Computed values

Calculations on a (0001) surface slab of gallium phosphide (about 13 Å thick, with Al for the outermost Ga) with GGA-PBE yield a mean NN distance of 2.348 angstrom, a z_max − z_min of the atomic positions of 10.47 angstrom and a substituent–host NN distance in the slab of 2.391 angstrom.
With GGA-PBE, we obtain for the (100) facet of Pb₂SSe (Pmmn, #59) (6.5 Å film) a mean NN distance of 2.916 angstrom, a slab thickness d between the centres of the outermost atoms of 4.278 angstrom and a separation of the closest pair of atoms of 2.866 angstrom.